Calculated properties

In experiments on unstrained TiN (Fm-3m), the plasma energy is 7 eV. With r2SCAN+D3(BJ), we obtain for TiN ((001) biaxial strain, ε_∥ = +1.5%, ε_⊥ = 0) an average DOS within approximately ±0.2 eV of the Fermi level of 0.416 states/eV per atom, a mean Fermi velocity ⟨v_F⟩ of 7.150 10⁵ m/s, a Drude plasma energy ħω_p averaged over directions of 7.737 eV, an ω_p (basal plane) of 7.683 eV, an unscreened plasma frequency along c of 7.842 eV and a (ρλ)_avg over directions of 6.105 10⁻¹⁶ Ω m².

Calculations on ScNi4Au (F-43m) with SOGGA yield a calculated E_g of 0.00 eV.

Calculations on InAgPdMg (F-43m) with DFT-PBEsol yield a V/N of 17.2 Å^3/atom.

With SCAN, we obtain for BiIn2Sb (P-4m2) (remark: doubtful: it includes the strain energy of another functional's geometry) a mixing enthalpy with respect to F-43m InSb and F-43m InBi of 5.040 meV/atom.